Calculated properties

compound; space group; case; functional; remark; result
NbPd2Al; P4/mmm; at 8 GPa; DFT-r2SCAN; without LO-TO splitting; highest-frequency Γ mode without LO–TO splitting 338 cm^-1
Tl5Br3I2; C2/m, No. 12; -; OFR2; -; calculated energy band gap 2.22 eV
MgZnSiS4; Imma; -; PET-OMat-S (machine-learned potential); -; cell volume per atom 18.7 Å³ per atom
Al5N2PAs2; R3m, No. 160; at 4 GPa; PET-OMAD-S+D3(BJ) (machine-learned potential); -; cell volume per atom 15.8 Å³ per atom
SrRh2SiAs; I4mm, No. 107; -; PBEsol+DMFT; -; calculated energy band gap 0.00 eV
LaTeF; P-6m2, No. 187; -; DFT (LDA); -; cell volume per atom 22.8 Å³ per atom
Ca2La4Sn2CN; I4/mmm, No. 139; -; DFT (LDA); -; density of states within about 0.2 eV of the Fermi energy 0.342 states/eV per atom
manganese indium gallium carbide Mn6InGaC2; Fm-3m, No. 225; +2% strain along [001], no Poisson relaxation; DFT-PBEsol; -; "density of states within about 0.2 eV of the Fermi energy 0.834 states/eV per atom; spin polarization near EF -39.39 %; maximum local spin moment 1.363 μB; strain-induced change in total energy 5.963 meV/atom; uniaxial stress (tension positive) 8.179 GPa"